Simulation summary

We ran DFT-LDA on TaSiC2 [P3m1] and found that its minimum optical phonon frequency ω<sub>min</sub> at the Γ point (imaginary modes negative) is 142.2 1/cm.
We ran GGA-PBEsol on antiperovskite Rb3AuO [Pm-3m] and found that its minimum optical phonon frequency ω<sub>min</sub> at the Γ point (imaginary modes negative) is 27.40 1/cm.